PBEsol on r2SCAN+rVV10 geometries predicts that the 8-formula-unit perovskite SrTiO3 cell containing 1 Bi and 1 Na in place of Sr atoms (most stable configuration found, fully relaxed, P1 symmetry, pseudocubic a ≤ b ≤ c) (remark: this method missed its lab check; functionals give different space groups) has a high-frequency dielectric constant along a of 6.39, an electronic dielectric constant ε_∞ along b of 6.29 and an optical permittivity ε_∞ along c of 5.93.